Computed values

Calculations on an O atom (bonded to 1 In, 1 Ga and 2 Zn; 3.50 Å from the defect) at interstitial H (charge -1; as H on metal; nearest metals In at 1.8 Å, In at 2.9 Å, Zn at 3.3 Å, In at 3.4 Å and Zn at 3.5 Å) in amorphous InGaZnO4 of low density (5.24 g/cm³) with r2SCAN meta-GGA (remark: not checked against measurements; a learned potential made the glass; usually not the lowest form at this charge; without the cell's charged background, about 0.2 eV higher per unit of positive charge; with the core hole its sign may differ) yield an initial-state O 1s binding-energy shift (relative to its element's mean in the defect-free film) of -0.14 eV and an initial-state O 1s binding-energy shift (relative to the same atom without the defect) of -0.03 eV.